{"formula": "MnEuSbF", "sg": "Pmmn, no. 59", "case": "at 1.5 GPa", "xc": "SOGGA11-X", "net magnetic moment [μB per atom]": 0.00}
{"formula": "InOsBa2O6", "sg": "Fm-3m, no. 225", "xc": "DFT-PBEsol", "remark": "not the ground state", "net magnetic moment [μB per atom]": 0.30}
{"formula": "Ta2Ti2CrVC6", "sg": "C2, no. 5", "xc": "AM05", "net magnetic moment [μB per atom]": 0.08}
{"formula": "AgNiTi2", "sg": "P4/mmm, no. 123", "case": "lattice parameters set to Sc2NiAg values", "xc": "AM05", "net magnetic moment [μB per atom]": 0.30}
{"formula": "Ni3Eu", "sg": "R-3m, no. 166", "xc": "DFT (LDA)", "net magnetic moment [μB per atom]": 1.61}
{"formula": "Rb2VF4", "sg": "I4/mmm", "case": "-1% biaxial strain in the (001) plane", "xc": "EV93", "net magnetic moment [μB per atom]": 0.00}
{"formula": "PtCrZr2", "sg": "Cmmm, no. 65", "xc": "vdW-DF2", "net magnetic moment [μB per atom]": 0.11}
{"formula": "Co5AlTa2", "sg": "C222, no. 21", "case": "uniaxial [100] strain of +2.4%", "xc": "PBEsol+SOC", "net magnetic moment [μB per atom]": 0.25}
{"formula": "Ni4PdCo", "sg": "Cmmm, no. 65", "case": "(001) plane strained biaxially by +1.5%", "xc": "DFT-r2SCAN", "net magnetic moment [μB per atom]": 0.89}
{"formula": "Fe2Sr2OSe2F2", "sg": "I4/mmm, no. 139", "case": "at 12 GPa", "xc": "rVV10", "net magnetic moment [μB per atom]": 0.73}
{"formula": "C2CuN2S2", "sg": "P2_1/c, no. 14", "xc": "HSE12s", "net magnetic moment [μB per atom]": 0.14}
{"formula": "D03-ordered AlFe3", "case": "(001) in-plane biaxial strain of +2%, no out-of-plane cell relaxation", "xc": "DFT-HSE06", "net magnetic moment [μB per atom]": 2.11, "observed": "unstrained AlFe3 (Fm-3m): saturation moment per atom 1.3 μB"}